Simulation summary

crystal, space group, system, theory, remark, result
ordered PbGe0.5Si0.5O4, C2/m, using the Sn2GeSiO8 cell parameters, vdW-DF-C09, -, calculated smallest direct gap 0.956 eV
ordered Sn0.5Ge1.5SiN4, Pm, uniaxial strain ∥ [100]: -1%, HSE06@PBE, -, calculated band gap 3.59 eV
ordered BaFe2S1.5Se1.5, Amm2, +1.5% [010]/[001] shear strain, GGA-PBEsol, doubtful, density of states within about 0.4 eV of the Fermi level 0.681 states/eV per atom; energy relative to the unstrained cell 0.294 meV/atom; shear stress 0.298 GPa
Ti2CSn MAX phase, -, -, GGA-PBE, -, density of states within about 0.2 eV of the Fermi level 0.475 states/eV per atom